DFT results

tetragonal perovskite barium metatitanate, $\mathrm{Co_{Ti}}$ defect
functional: r2SCAN with HSE06 band edges
remark: the perfect host is probably unstable at 0 K; a charge may not be stable; the carriers may be the host's own; this method missed its lab check
most positive thermodynamically stable charge state: 3 e

clean TiN(100), reaction [C6H6N]* + Zr(NMe2)4 → NMe2* + [C6H6N]Zr(NMe2)3* (Zr(NMe2)4 = tetrakis(dimethylamido)zirconium) at a full inhibitor layer of aniline (bound by aniline → C6H6N* + ½ H2; 4.5 per nm²), less one molecule per cell,, 1.78 nm² cell, gas at 10 Pa
functional: transition-state theory on optB88-vdW//r2SCAN+rVV10
remark: not checked against measurements; a product has no bond to the surface, and might desorb; an unconfirmed saddle; other bonds change too; the product can fall back, so it assumes a further step that takes 1 s; with estimated vibrations
log10(net TOF / s⁻¹) at 150 °C, without competing reactions: -17.4
log10(net TOF / s⁻¹) at 250 °C, without competing reactions: -18.0
log10(net TOF / s⁻¹) at 350 °C, without competing reactions: -18.4

alpha-quartz SiO2 in P3221, Al on Si's site next to Ge on Si's site, charge 0, spin 1/2, about C1 symmetry, nucleus: Ge with 4 O at 1.71 to 1.80 Å, part of the defect, 1.8 Å from the atom with the most spin
functional: HSE06
remark: HSE06, which gave the structure, may spread the hole too far; the isotropic part lacks core polarization
isotropic hyperfine coupling A$_{iso}$ of the ⁷³Ge nucleus: 15.7 MHz
⁷³Ge anisotropic hf coupling A$_{aniso}$ (A∥ = A$_{iso}$ + 2A_aniso): 0.32 MHz

wurtzite aluminium nitride in P6$_3$mc, no. 186, $\mathrm{Al_{N}}$ defect, charge -1, spin 1/2, about Cs symmetry
functional: DD-PBE0 on HSE06 geometries
spin population summed over all Al atoms: 0.74 electrons
spin population summed over all N atoms: 0.26 electrons

initially clean α-MoO$_3$(010) surface after adsorption of 1.5 HF molecules per nm², reaction HF(g) → HF(surface, split or whole), 1.29 nm² cell
functional: r2SCAN+rVV10
remark: not checked against measurements; the slab may be too thin
average reaction energy from zero to this coverage: -0.38 eV
average reaction energy from 0.8 per nm² to this coverage: -0.45 eV

reaction TeO$_2$Br(g) → TeOBr(g) + O(g)
functional: ωB97M-V//ωB97X-D3(BJ)
remark: not checked against measurements
BDE at 0 K: 2.28 eV

loss of one Sn atom from Sn(O$_2$CH) to give O$_2$CH in the gas phase
functional: B2GP-PLYP-D3(BJ)//ωB97X-D3(BJ)
remark: not checked against measurements; an atom's spin-orbit lowering may be too small
BDE at 0 K: 4.27 eV

reaction Ru(EtCp)2* + O* → Ru(cyclo[C(CH2CH2)CHCHCHCH])(EtCp)* + OH* on Ru(10-11)
functional: r2SCAN+rVV10//rev-vdW-DF2
remark: the same calculation in rev-vdW-DF2 missed its lab check
reaction barrier referenced to the separately adsorbed reactants: 1.57 eV

amorphous InGaZnO_x (In/Ga/Zn molar ratio 1/2/1), O atom (neighbours Ga at 1.86 Å (which has 3 O), Ga at 1.89 Å (5 O), Zn at 1.93 Å (4 O); 2.48 Å from the defect) at an O vacancy (charge 0; the missing O was bonded to 2 Ga and 1 Zn; nearest metals Ga at 1.5 Å, Ga at 1.6 Å, Zn at 2.1 Å, Zn at 3.4 Å and Ga at 3.5 Å), 1 eV broadening, energy scale calibrated to ZnO's measured peak
functional: r2SCAN with half a core hole
remark: not checked against measurements; a learned potential made the glass
O K-edge absorption cross section at the 1st of 4 peaks: 1.04 Mb
oxygen K-edge photoabsorption cross section at peak 2 of 4: 0.82 Mb
O K-edge NEXAFS cross section at the 3rd of 4 maxima: 0.92 Mb
σ$_{peak}$ (O K-edge, peak 4 of 4): 0.71 Mb

gas-phase dissociation c-C3F6 → C3F5 (SMILES F[C]1C(F)(F)C1(F)F) + F, parent molecule: hexafluorocyclopropane
functional: B2GP-PLYP-D3(BJ)//ωB97X-D3(BJ)
remark: not checked against measurements
BDE at 0 K: 4.91 eV

zinc-blende gallium monophosphide in F-43m, no. 216, $\mathrm{Si_{i}}$ defect, charge +2, no free-carrier scattering, 1e20 defects/cm³
functional: r2SCAN + T-matrix and Boltzmann transport
remark: this method missed its lab check on dopants that give free carriers; the defect's scattering is probably a little low
avg. phonon-defect relaxation rate 1/τ$_{def}$ (f = 0.5 THz): 0.0045 ns⁻¹
avg. phonon-defect relaxation rate 1/τ$_{def}$ (f = 1 THz): 0.088 ns⁻¹
avg. phonon-defect relaxation rate 1/τ$_{def}$ (f = 1.5 THz): 0.75 ns⁻¹
avg. phonon-defect relaxation rate 1/τ$_{def}$ (f = 2 THz): 5.4 ns⁻¹
avg. phonon-defect relaxation rate 1/τ$_{def}$ (f = 3 THz): 75 ns⁻¹

Si in Fd-3m, cleavage through a sheet of interstitial Li in the (111) plane, 1.95 Li per nm² or 1 per 4 primitive cells of the plane, neutral cell, cut between atomic planes 2.36 Å apart, with Li on the relaxed surface after cleaving
functional: r²SCAN
remark: may depend on the slab's thickness; may be a surface state
ionisation potential of the surface with Li (vacuum level minus highest occupied level): 3.51 eV

m-hafnium(IV) oxide, $\mathrm{La_{Hf}}$ defect
functional: r²SCAN
Bader charge on La for defect charge state q = +1: 2.14 e
Bader charge on La for defect charge state q = -1: 2.13 e

indium gallium zinc oxide (InGaZnO$_4$) in P2/m, no. 10, $\mathrm{Zn_{Ga}}$-$\mathrm{Zn_{Ga}}$ associate, Ga and Zn ordered in rows, charge -1, spin 1/2, about Cs symmetry, nucleus: O with 1 Ga at 1.88 Å and 2 Zn at 1.94 to 1.97 Å, 2.81 Å from the atom with the most spin, mean of 2 alike
functional: r2SCAN on HSE06 geometries
¹⁷O quadrupole coupling constant: 4.09 MHz
net spin within the atom's Voronoi cell: 0.037 electrons

MoO$_2$Cl$_2$* → MoOCl$_2$* + O* on Mo(110) already carrying 7.1 × 10¹⁴ CH$_3$/cm², 1.12 nm² cell
functional: r2SCAN+rVV10//rev-vdW-DF2
remark: the same calculation in rev-vdW-DF2 missed its lab check on clean surfaces' barriers; the saddle has no imaginary mode on a rigid slab
barrier height from the adsorbed reactant to the transition state: 0.23 eV
E$_{TS}$ relative to the gas-phase reactant: -3.13 eV
change in apparent activation energy relative to the clean surface, both measured from the gas phase: 2.08 eV

CH$_3$N(CH$_3$)CH$_2$CHN(CH$_2$)CH$_3$(a) → CH$_3$N(CH$_3$)CH$_2$CHN(CH$_2$)CH$_2$(a) + H(a) on the Si-terminated (111) face of NiSi$_2$
functional: optB88-vdW//rev-vdW-DF2
remark: the same calculation in rev-vdW-DF2 missed its lab check; the barrier may be too low, as DFT didn't follow the whole path
barrier height from the adsorbed reactant to the transition state: 0.87 eV

gaseous GaH3(SMe2)⁺, doublet, in loosely held pieces, cation of: (dimethyl sulfide)trihydridogallium
functional: ωB97X-D3(BJ)
remark: DFT may falsely share the charge between the ion's pieces
smallest Ga–H separation: 1.550 angstrom
distance between Ga and S: 3.524 angstrom

gaseous InH2(OH2)⁻, singlet, in loosely held pieces, anion of: aquadihydridoindium
functional: ωB97X-D3(BJ)
E$_{ZPE}$: 0.888 eV
lowest harmonic frequency: 79 cm⁻¹
highest vibrational frequency in the harmonic approximation: 3706 cm⁻¹

InAl$_7$N$_8$ in Cm, no. 8, $\mathrm{Sn_{Al}}$ defect, an ordered alloy, on the 2a site with 4 N neighbours at a mean 1.91 Å, with the pure elements as reservoirs
functional: rev-vdW-DF2 with HSE06 band edges
remark: not checked against measurements
defect formation energy at mid-gap: 3.63 eV
ground-state defect charge for E$_F$ − E$_V$ = E$_g$/2: 1 e

GaAs (F-43m) with Cd on 3.7% of the Ga sites (8.1×10²⁰ cm⁻³), periodic array of neutral dopants, at the undoped r2SCAN lattice, no spin-orbit coupling
functional: r²SCAN
remark: the same calculation in HSE06 missed its lab check
calculated host band gap change from the same number of free holes alone (jellium countercharge, no dopant atoms): 0.007 eV
absorption-edge blueshift for the pristine host with as many holes and a uniform compensating background: 0.477 eV
m*$_{opt}$ (undoped host + jellium, same hole concentration): 0.415 m0
unscreened Drude plasma frequency of the pure host with equivalent jellium-compensated hole doping: 1.64 eV

S substituting for Co at the Σ3 (112)[1-10] symmetric tilt grain boundary in fluorite CoSi2, 2.89 solute atoms per nm²
functional: PBEsol + Landauer transport
remark: the same calculation in r2SCAN missed its lab check on pure metals' clean boundaries; may not be converged
additional specific resistance due to the solute: 0.77 fΩ m²
specific resistance (resistance × area): 2.37 fΩ m²
⟨R⟩, average electron reflection probability: 66.0 %
area-normalised Landauer conductance, G/A: 0.2780 ×10¹⁵ S/m²

LiNbO3-type lithium metatantalate, $\mathrm{Zr_{Li}}$ defect
functional: DD-RSH-CAM
closest zirconium–oxygen distance, charge state +3: 2.03 angstrom
Zr off-site displacement, q = +3: 0.03 angstrom
closest zirconium–oxygen distance, charge state +1: 2.10 angstrom
Zr off-site displacement, q = +1: 0.29 angstrom

niobium disilicide (NbSi$_2$) in P6$_2$22, no. 180, 0.2 at.% excess Si
functional: RPBE + dilute-defect thermodynamics
remark: the same calculation in r2SCAN missed its lab check on diffusion in compounds
effective activation energy for Si-vacancy-mediated diffusion in the basal plane at 300 °C (formation + migration): 3.69 eV
effective activation energy of diffusion perpendicular to the c axis at 300 °C, Si interstitial mechanism, formation and migration included: 2.68 eV

tetragonal (P42/nmc) Hf0.5Zr0.5O2 with Si on 18.8% of the cation sites, stress-free, one quasi-random Hf13Zr13Si6O64 cell
functional: r2SCAN+rVV10
remark: the tetragonal cell is distorted, and is tetragonal only on average
volume per cation: 32.67 Å³

bare C54-phase TiSi$_2$(001), tricarbonyl(trimethylenemethane)ruthenium adsorbed on a full inhibitor layer of pyridine (bound by pyridine → C5H4N* + H*; 3.8 per nm²), 1.57 nm² cell
functional: r2SCAN+rVV10
remark: not checked against measurements; the slab has a lower form
molecular ΔE$_{ads}$ (negative for binding): -0.69 eV

transition state 3 in the aqueous-phase In–P scission of the InP model cluster InCl$_2$(H$_2$O)-PH$_2$ by H$_3$PO$_4$, 3 further explicit waters, etchant at 1 mol/L, a path on which the metal first binds the new group; at this point: In-P breaks
functional: ωB97M-V/SMD//B3LYP-D4
Wiberg index of the scissile In–P bond to the leaving group: 0.09
intrinsic atomic orbital (IAO) charge on the In center: 1.31 e
IAO charge q(P) of the leaving atom: 0.07 e

reaction Rh(EtCp)* → Rh(cyclo[C(CHCH3)CHCHCHCH])* + H* on Rh(111) precovered with 3.0 I per nm², 1.01 nm² cell
functional: harmonic transition-state theory on r2SCAN+rVV10//rev-vdW-DF2
remark: the same calculation in rev-vdW-DF2 missed its lab check on clean surfaces' barriers; the slab's lower magnetic state isn't used
base-10 logarithm of the forward reaction rate constant in s⁻¹ at 200 °C: 5.3
base-10 logarithm of the forward reaction rate constant in s⁻¹ at 300 °C: 6.5
base-10 logarithm of the forward reaction rate constant in s⁻¹ at 400 °C: 7.5
log10 of the reverse reaction rate per site in s⁻¹ at unit coverages and 300 °C: 3.5

an isolated pair of neutral Nb and Sb atoms, lowest electronic state found, relative to the separate atoms
functional: scalar-relativistic LDA
remark: not checked against measurements
two-body interaction energy at 1.4 Å separation: 46.97 eV
two-body interaction energy at 1.5 Å separation: 30.44 eV
two-body interaction energy at 1.6 Å separation: 18.96 eV
two-body interaction energy at 1.8 Å separation: 6.022 eV
two-body interaction energy at 2 Å separation: -0.515 eV
two-body interaction energy at 2.2 Å separation: -3.190 eV

the reaction CH3C(O)O* → CH3CO* + O* on Cu(111)
functional: harmonic transition-state theory on r2SCAN+rVV10//rev-vdW-DF2
remark: the same calculation in rev-vdW-DF2 missed its lab check on barriers
base-10 logarithm of the forward reaction rate constant in s⁻¹ at 200 °C: -6.2
base-10 logarithm of the forward reaction rate constant in s⁻¹ at 300 °C: -3.0
base-10 logarithm of the forward reaction rate constant in s⁻¹ at 400 °C: -0.7
log10 of the reverse reaction rate per site in s⁻¹ at unit coverages and 300 °C: 9.7

Co(CH$_3$CH(CH$_2$)NC(CH$_3$)NCH(CH$_3$)CH$_3$)/Co(0001)
functional: rev-vdW-DF2
minimum Co(ads)-Co(surf) bond distance: 2.23 angstrom
shortest C-Co distance (adsorbate C, surface Co): 2.07 angstrom
shortest H-Co distance (adsorbate H, surface Co): 1.80 angstrom
shortest N-Co distance (adsorbate N, surface Co): 2.03 angstrom
intramolecular C–H bond length of the adsorbed species: 1.15 angstrom
d$_{max}$(C-C) within the adsorbate: 1.54 angstrom

chlorine-passivated Si$_{0.5}$Ge$_{0.5}$(100)-(2×1) surface with a single Cl on every dimer atom, reaction Cl* + SiH3Me → H* + SiH2MeCl (SiH3Me = methylsilane), 1.22 nm² cell
functional: rev-vdW-DF2//r2SCAN+rVV10
remark: r2SCAN+rVV10 missed its lab check on barriers; one random arrangement of the alloy
barrier height measured from the adsorbed state: 1.13 eV
E$_{TS}$ − E(separated reactants): 0.95 eV

BHOC(CF3)(CHC(CF3)(O)) adsorbed on Ir(211)
functional: rev-vdW-DF2
net Bader charge of the adsorbate: -0.41 e
work function change upon adsorption at one adsorbate per 1.82 nm²: 0.21 eV
highest harmonic vibrational frequency of the adsorbate: 3062 cm⁻¹